Simulation summary

C16H24B2P2 in #2 was studied in r²SCAN+D3(BJ), where its theoretical smallest direct gap equals 4.316 eV.
PdHF6 in C2/m (+0.75% biaxial strain in the (001) plane) was studied in r²SCAN+D3(BJ) (remark: doubtful: the average over energy may be far from the value at the Fermi level itself, and can even change the other way), where its density of states N(E) averaged over approximately E_F ± 0.2 eV equals 0.663 states/eV per atom.